DFT results

Task: estimate the PET-MAD-S 1.6+D3(BJ) (machine-learned potential) result for rhombohedral Cl1 H6 I1 O2 (space group No. 160) ((0001) biaxial strain, ε = -3%).
Answer: energy relative to the unstrained cell 2.423 meV/atom and mean in-plane stress, positive in tension -0.837 GPa

Q: What does HSE06 give for tetragonal Be1 Hg3 Te4 (space group No. 115)?
A: The computed band gap is 0.61 eV.

Q: What does r²SCAN give for orthorhombic Al1 O4 W1 (space group No. 65) ((001) biaxial strain, ε = -2%)?
A: The density of states within about 0.2 eV of the Fermi level is 0.146 states/eV per atom, the energy relative to the unstrained cell is 13.48 meV/atom and the mean in-plane stress, positive in tension is -11.13 GPa.

Task: estimate the HSE06 result for Cd3Hg2S4Te (space group R3m).
Answer: volume 27.4 Å³/atom

Q: What does GGA-PBEsol give for MoRu7 (space group Fmm2)?
A: The density of states within about 0.2 eV of the Fermi level is 0.761 states/eV per atom, the shear modulus (Hill average) is 207.1 GPa, the Young's modulus (Hill average) is 516.0 GPa, the Poisson's ratio (Hill average) is 0.246, the longitudinal speed of sound in a polycrystal is 7.062 km/s and the transverse speed of sound in a polycrystal is 4.101 km/s.

Q: What does HSE06 give for rhombohedral ordered In0.2Ga0.6Al0.2N (space group No. 160) ((0001) biaxial strain, ε = +1.6%) (remark: without LO-TO splitting)?
A: The highest zone-center phonon frequency is 784 cm-1.

Task: estimate the r²SCAN result for orthorhombic scandium(III) selenide (space group No. 71).
Answer: computed band gap 1.01 eV
In the lab, Sc2Se3 (Fddd) shows a band gap of 2.13 eV.

Task: estimate the PET-OMAD-S (machine-learned potential) result for cubic cadmium selenide (space group No. 225).
Answer: longitudinal speed of sound in a polycrystal 3.868 km/s, transverse speed of sound in a polycrystal 2.064 km/s and elastic Debye temperature 243.8 K
Measurements on CdSe (P63mc) find a longitudinal speed of sound of 3.86 km/s (300 K), a transverse speed of sound of 1.54 km/s (300 K) and a Debye temperature of 180 K.